Calculated properties

Sc₄V₂Sn₃C₃ (space group C2/c); r2SCAN meta-GGA; magnitude of the V spin magnetic moment with spin-orbit coupling: 0.38 μB; total spin moment (SOC included): 0.83 μB per formula unit
Sc₃Co₂Cu (space group P4/mmm); r2SCAN with spin–orbit coupling; spin magnetisation: 0.13 T
Na₃In(PO₄)₂ (space group C2/m); r2SCAN meta-GGA; P–O nearest-neighbor distance: 1.51 Å; In–O nearest-neighbor distance: 2.14 Å; Na–O nearest-neighbor distance: 2.26 Å
C27H27NO4 (space group P1); r2SCAN+rVV10 shifted to the HSE06 gap; n_∞: 1.75; electronic part of the relative permittivity (ε_el): 3.08; index of refraction n for 589 nm light: 1.79; Δn (long-wavelength limit): 0.145; Δn(589 nm): 0.165; Abbe number: 27
HfNi₅Ge (space group P4/mmm); r2SCAN meta-GGA; unscreened plasma energy of the conduction electrons: 2.71 eV; minimum unscreened plasma energy over polarizations: 2.60 eV; lowest plasmon frequency: 16.09 eV; plasmonic quality factor −ε_1/ε_2 at 633 nm: 0.02; solar absorptance of an opaque sample: 41 %; VLT (10 nm film): 15 %
SrMgB₁₂ (space group P4/mmm); r2SCAN meta-GGA; electron effective mass m*: 0.29 m0
Rb3Y3PuTe8 (space group R-3m); r2SCAN+rVV10; tellurium 5s occupation number per atom: 1.7; barycentre of the filled part of the Te 5s band referenced to the valence band edge E_v: -9.94 eV; tellurium 5p occupation number per atom: 4.7; barycentre of the filled part of the Te 5p band referenced to the valence band edge E_v: -1.53 eV
La₄RuAg (space group F4̄3m); r2SCAN meta-GGA; L* value: 81; redness (a*): 0.00; CIELAB b*: 4; metric chroma C*_ab: 4